Simulation summary

rev-vdW-DF2 gives PCl3 adsorbate on the clean (111) surface of iridium (coverage 0.98 per nm², intact) (remark: at best metastable, as a reacted form is lower in r2SCAN+rVV10) a shortest adsorbate–surface P–Ir distance of 2.19 Å.